Crystal  Symmetry  System  Method  Remark  Result
amorphous In-Ga-Zn oxide (In:Ga:Zn = 5:1:6)  -  O atom (bonded to 1 In and 3 Zn at 1.96 to 2.14 Å), defect-free, quenched sample 7  DFT-r2SCAN  such values missed their lab check; a learned potential made the glass  ¹⁷O C_Q 2.65 MHz; EFG asymmetry parameter η 0.48
amorphous In-Ga-Zn-O (In:Ga:Zn = 5:1:3)  -  O atom (bonded to 2 In and 2 Zn; 3.34 Å from the defect) at an O vacancy holding one H (charge -1; as H on metal; the missing O was bonded to 2 In and 2 Zn; nearest metals In at 1.7 Å, In at 2.0 Å, Zn at 2.3 Å, Zn at 2.9 Å and Ga at 3.6 Å)  LAK on r2SCAN geometries  such values missed their lab check; a learned potential made the glass; it may ionize in a larger cell; metals trap two of the electrons, and in HSE06 such forms are almost never as stable as charge +1  ¹⁷O C_Q 2.68 MHz
GaN(0001) with F:Ga(top) = 3:4  -  etch step *GaF2 + HCl(g) → *GaF2-Cl + H (on 1 N), where Cl is shared with Ga and Ga (HCl splitting its H-Cl bond), 1.05 nm² slab cell  rev-vdW-DF2//r2SCAN+rVV10  not checked against measurements; other bonds change too; the polar slab has an unscreened field  energy of the product relative to the separated reactants -0.83 eV
hydroxylated monoclinic HfO2(001), with 7.6 bridging OH per nm²  -  band of the antisymmetric Hf-O stretch of OH bonded to two Hf (one mode per cell) at the reacting site after the step O-H* + O-MoO2Cl* → (O)2MoO2* + HCl (earlier: MoO2Cl2 binds at O-H and loses Cl as HCl), 1.1 nm² cell  rev-vdW-DF2  such values missed their lab check in r2SCAN+rVV10; the product may have lower forms; less sure, as it couples to atoms that were held  harmonic frequency 593 cm^-1
intermediate 1 for Si-N scission in Si(NHSiH3)F2-NHSiH3 (Si3N4 cluster model) by aqueous H2PO4⁻  -  3 further explicit waters, etchant at 1 mol/L, associative path; at this point: adduct  B3LYP-D4/C-PCM  -  Si(central)–N(leaving) bond length 1.747 Å; d(Si–O) of the new bond 1.711 Å; angle between the newly bound group and the leaving group at the reaction center 115 deg
a bilayer of GaSe-type Ga2SSe (S-Ga-Ga-Se from the bottom) on GaS in AbbA BccB stacking  -  sites lettered from the bottom, anions in capitals, strained to a common lattice  optB86b-vdW  not checked against measurements; sensitive to the choice of valence shells  interlayer spacing d (between the facing atomic planes) 3.111 Å
amorphous In-Ga-Zn-O (In:Ga:Zn = 1:3:2)  -  O atom (bonded to 1 Ga and 2 Zn; 3.07 Å from the defect) at an O vacancy (charge 0; the missing O was bonded to 2 Ga and 1 Zn; nearest metals Ga at 1.5 Å, Ga at 1.5 Å, Zn at 2.0 Å, Ga at 2.9 Å and Zn at 3.5 Å)  LAK on r2SCAN geometries  such values missed their lab check; a learned potential made the glass  ¹⁷O C_Q 4.20 MHz
solid Cr(C16H22Si2) (C16H22Si2 has SMILES C[Si](C)(c1ccccc1)[Si](C)(C)c1ccccc1)  -  molecular crystal, space group Pnma, 4 formula units per primitive cell  rev-vdW-DF2  this method missed its lab check on differences between like compounds; probably too high, as the crystal has no thermal expansion or disorder; a very soft mode may overstate the entropy and pressure  subl. entropy (298 K, 1 bar) 227 J/(mol K)
inward hopping of O atoms at the Ti5Si3(0001) surface with Si/Ti termination  -  2.1 × 10¹⁴ O atoms/cm², migration from the most favorable site no deeper than 2.15 Å to the most favorable one 2.15–4.3 Å deep  rev-vdW-DF2 + harmonic transition-state theory  not checked against measurements  log10 k (k in s⁻¹) at 200 °C -15.3; log10 k (k in s⁻¹) at 300 °C -10.4; log10 k (k in s⁻¹) at 400 °C -7.0
rutile titanium dioxide  P42/mnm  Y atom occupying a Ti lattice site, N↑ − N↓ equivalent to 1 μB at q = 0 and 0 μB at q = -1  DFT-HSE06  depends on the cell's size; the host also self-traps holes; from an extrapolated curve; such barriers missed their lab check, and real ones can be far lower  classical hole capture barrier at charge -1 from the configuration coordinate diagram 0.19 eV; Marcus-theory energy barrier to hole capture, initial charge -1 0.19 eV
cubic diamond (carbon)  -  complex formed by a substitutional Te dopant and a C vacancy, lowest-energy state along the hop path  DFT-r2SCAN  depends on the cell's size; this method missed its lab check  algebraically smallest eigenvalue of Pij, the elastic dipole tensor, in the 0 charge state (positive if the crystal expands) -5.6 eV; intermediate eigenvalue of the elastic dipole tensor in charge state 0 (positive for lattice expansion) 47.5 eV; maximum eigenvalue of the elastic dipole tensor Pij for q = 0 (positive = expansive) 47.5 eV
antipolar Pbca-Hf0.5Zr0.5O2 with 6.25% of the host cations replaced by erbium and 1.56% of the oxygen sites left vacant to compensate  -  film constrained in plane to the (111) net of the polar phase, biaxially strained by +2%, own lowest-energy orientation, alloy modeled by one Hf15Zr15Er2O63 SQS  DFT-PBEsol  not checked against measurements; 4f levels left out  calculated Eg (counting any defect levels) 3.62 eV
β-Ga2O3  C2/m  Al on Ga's site next to Zn on Ga's site, charge -1, on the Ga site with 6 O at 1.94 to 2.07 Å, atom: Zn with 6 O at 1.99 to 2.23 Å, part of the defect  r2SCAN ΔSCF  such values missed their lab check, which had only other elements  Zn 2p XPS chemical shift vs. Zn on the Ga site (q = -1) 0.05 eV; Zn 2p BE shift due to initial-state effects, relative to the Zn-on-Ga defect at q = -1 0.04 eV; final-state relaxation contribution to the Zn 2p BE shift (reference: Zn on the Ga sublattice at charge -1) 0.01 eV
Ge(100)-p(2×2) (clean, buckled dimers)  -  surface Ge atom (bonded to 3 Ge, and to O of the adsorbate; 0.6 Å below the adsorbate-free surface's top heavy atom) beside intact adsorbed acetone, at a coverage of 0.78/nm²  HSE06 ΔSCF on r2SCAN+rVV10 geometries  a 3p hole stands in for the 3d one  Ge 3d5/2 core-level binding energy (CLBE, from the surface's pre-adsorption vacuum level, aligned to one measured peak) 33.94 eV; Ge 3d5/2 BE shift from the substrate signal 0.12 eV
one molybdenum atom incorporated on the aluminum sublattice of RuAl at 2.1 Å below the Al/Ru-terminated (110) face  -  -  rev-vdW-DF2  this method missed its lab check on pure metals  energy to replace one aluminum atom with molybdenum using the elemental solids as reservoirs 0.55 eV; ΔE_seg (this site minus the equivalent site at 4.2 Å depth) -0.03 eV
4H-silicon carbide  -  complex formed by a Be atom occupying a Si lattice site and a Ti atom occupying a Si lattice site, ground-state structure at each charge state q  DFT-r2SCAN  the spin is unsure; not checked against measurements  V_rel (q = 0) 4.0 Å3; strain derivative of the formation energy in charge state 0 under tensile biaxial strain in the (001) plane -132 meV/%; dE_f/dε for uniaxial stress ∥ [100] (ε > 0 in tension, q = 0, min. over orientations) -60 meV/%; maximum ∂E_form/∂ε over orientations, uniaxial tension along [100] with lateral relaxation, charge state 0 -38 meV/%